Calculated properties

[DFT (r2SCAN)] P diffusion along the bcc Mo Σ3[11̄0](112) STGB (remark: this method missed its lab check): segregation energy from its most stable site in bulk Mo (negative if bound) = -0.47 eV